Calculated properties

crystal, symmetry, case, theory, remark, magnetic moment per atom [Bohr magnetons per atom]
TaCo, P4/mmm, on the lattice of TaPd, OFR2, -, 0.0
cesium hexafluoroosmate(V), R3̄m, -0.5% [11̄00] uniaxial strain, r2SCAN+SOC, -, 0.4
CoSmGe, P4/nmm, -, PBEsol+SOC, -, 2.0
V₂NiMnO₇, C2, "-4.5% [001] uniaxial strain, lateral dimensions fixed", HSE06, not the ground state; doubtful: it relaxed to a cell whose proportions differ from the given one's by over 8%, 0.6
Pt₉MnHf₂, P4/mmm, "AFM, alternating (100) planes", r2SCAN, -, 0.0
Bi₂SmO₄Cl, P4/mmm, -, PBEsol+U, -, 0.6
GaPdV₆, Pm3̄, -, TM, doubtful: the cell isn't fully relaxed, 0.1
B2 MnNi, Pm3̄m, -1% [001] uniaxial strain, PBEsol, -, 2.1
NiPt₆Co₄Fe, Pmm2, -, HSEsol, -, 1.3
SnCuO₂, C2/m, "ε_biax = -4.5% in the (010) plane, all other strains zero", rVV10, -, 0.0
TaMo₂VO₈, P3m1, -, r2SCAN-L, -, 0.1
Pt₂Hf₂VS₁₀, P3̄m1, -, HSE06+D3(BJ), -, 0.0
NiMg₂O₃, Immm, -, PBEsol, -, 0.0
Ni₂PdTa, P4/mmm, keeping the TaFeNi₂ lattice, MS1, -, 0.2
Cu₃Ni₅, Cmmm, -, PBEsol, -, 0.2
Mn₂YbGe₂, I4/mmm, +0.8% (001) biaxial strain, PBEsol, not the ground state; 4f moments left out, 0.8
Ir₇Mn, I4/mmm, -, PBEsol, -, 0.0
WMnPbO₆, P312, keeping the BaMnWO₆ lattice, vdW-DF-C09, -, 0.3
Rh₂FeHf₃, P4/mmm, -1.2% (001) biaxial strain, PBEsol, doubtful, 0.0
InNi₃, Pm3̄m, +5.4% [110]/[001] shear strain, HSE06, -, 0.4
In₃Pt₁₂Fe, P4/mmm, -, r2SCAN, -, 0.3
Cu₄LiMn₇, Pmm2, -, r2SCAN, -, 1.6
CrAsS₄, -, "ultrathin sheet, keeping the CrPS₄ lattice", r2SCAN, -, 0.5
Co7Al, Fm-3m, -0.8% biaxial strain in the (001) plane, r2SCAN, -, 1.4